Simulation summary

compound & case & theory & remark & initial-state O 1s binding-energy shift (relative to its element's mean in the defect-free film) [eV] & initial-state O 1s binding-energy shift (relative to the same atom without the defect) [eV] \\
\hline
amorphous InGaZnO4 of low density (5.24 g/cm³) & O atom (bonded to 1 In, 1 Ga and 1 Zn; 3.29 Å from the defect) at an O vacancy holding one H (charge -1; as H on metal; the missing O was bonded to 2 Ga and 1 Zn; nearest metals Ga at 1.8 Å, Ga at 1.9 Å, Zn at 2.4 Å, Zn at 3.1 Å and Zn at 3.3 Å) & r2SCAN & not checked against measurements; a learned potential made the glass; metals trap two of the electrons, and in HSE06 such forms are almost never as stable as charge +1; without the cell's charged background, about 0.2 eV higher per unit of positive charge; with the core hole its sign may differ & -0.01 & 0.34 \\